Computed values

crystal  symmetry  system  method  remark  result
layered perovskite Ca₃Ti₂O₇  -  titanium-site vacancy (VTi)  r²SCAN with HSE06 band edges  further charges may be stable  (-4/0) CTL above the VBM 1.58 eV; (-4/0) CTL below the CBM 2.48 eV
Ga₂SiSe  I4̄2d  tin replacing gallium (SnGa)  r²SCAN with HSE06 band edges  -  (0/+1) CTL above the VBM 1.40 eV; (0/+1) CTL below the CBM 0.35 eV; (-1/0) CTL above the VBM 1.50 eV; (-1/0) CTL below the CBM 0.26 eV
Cd₃Te₂Se  Cc  tellurium-on-cadmium antisite defect (TeCd), site 4a at 0.0 0.24 0.52  r²SCAN+rVV10 with HSE06 band edges  -  (+1/+2) CTL above the VBM 0.13 eV; (+1/+2) CTL below the CBM 1.34 eV; (0/+1) CTL above the VBM 0.63 eV; (0/+1) CTL below the CBM 0.84 eV; (-1/0) CTL above the VBM 1.28 eV; (-1/0) CTL below the CBM 0.18 eV
BaP₃  C2/m  sulfur replacing phosphorus (SP), site 8j at 0.08 0.27 0.71  r²SCAN+rVV10 with HSE06 band edges  further charges may be stable  (-1/+1) CTL above the VBM 0.95 eV; (-1/+1) CTL below the CBM 0.22 eV
Mg₃TeSe₂  Cc  selenium-site vacancy (VSe), site 4a at 0.39 0.25 0.63  hybrid DFT (HSE06)  -  (0/+2) CTL above the VBM 1.68 eV; (0/+2) CTL below the CBM 1.57 eV; (-1/0) CTL above the VBM 3.12 eV; (-1/0) CTL below the CBM 0.12 eV
Ag₆W₃O₈(TeO₃)₄  C2/c  manganese replacing tellurium (MnTe)  hybrid DFT (HSE06)  further charges may be stable  (-2/-1) CTL above the VBM 2.58 eV; (-2/-1) CTL below the CBM 1.31 eV
Mg₂GaSbN₄  Pmn2₁  aluminum replacing magnesium (AlMg)  hybrid DFT (HSE06)  -  (0/+1) CTL above the VBM 2.61 eV; (0/+1) CTL below the CBM 0.03 eV
monoclinic zirconium dioxide  -  molybdenum interstitial (Moᵢ)  DD-RSH-CAM  further charges may be stable  (+5/+6) CTL above the VBM 0.98 eV; (+5/+6) CTL below the CBM 5.29 eV; (+4/+5) CTL above the VBM 2.10 eV; (+4/+5) CTL below the CBM 4.17 eV; (+3/+4) CTL above the VBM 2.51 eV; (+3/+4) CTL below the CBM 3.77 eV
ZnAlON  Pmc21  F on O's site  r²SCAN with HSE06 band edges  -  (0/+1) CTL above the VBM 3.40 eV; (0/+1) CTL below the CBM 0.05 eV
CsErCdTe₃  Cmcm  hydrogen interstitial (Hᵢ)  r²SCAN+rVV10 with HSE06 band edges  further charges may be stable; 4f levels left out  (-1/+1) CTL above the VBM 0.94 eV; (-1/+1) CTL below the CBM 1.26 eV
calcite-type magnesium carbonate  -  lithium replacing magnesium (LiMg)  hybrid DFT (HSE06)  further charges may be stable  (-1/0) CTL above the VBM 0.80 eV; (-1/0) CTL below the CBM 6.36 eV
dicalcium aluminate (Ca₂Al₂O₅)  Fmmm  fluorine replacing oxygen (FO), site 8f at 0.25 0.25 0.25  hybrid DFT (HSE06)  -  (-1/+1) CTL above the VBM 4.93 eV; (-1/+1) CTL below the CBM 0.23 eV